DFT results

With HSE06 hybrid DFT, we obtain for carbon substituting for oxygen near the interface of amorphous SiO$_{2}$ on amorphous InGaZnO$_{4}$ (4.0 Å into the amorphous InGaZnO4 from interface 1) (remark: one site in one model; shallow levels aren't counted; includes a wider rearrangement of the stack) a stable charge with the Fermi level at the VBM of amorphous InGaZnO4 of 6 e and a stable charge with the Fermi level at the CBM of amorphous InGaZnO4 of 4 e.